DFT results

crystal; space group; system; method; remark; full width at half maximum of the emission band at 0 K for electron capture at charge 0 [eV]
monoclinic HfO2; P21/c; Al on Hf's site next to a vacancy of O, on the O site with 4 Hf neighbours at a mean 2.20 Å, net spin 1 μB at charge 0 and 0 μB at charge -1, in a metastable form at charge 0; HISS; such values missed their lab check; 0.50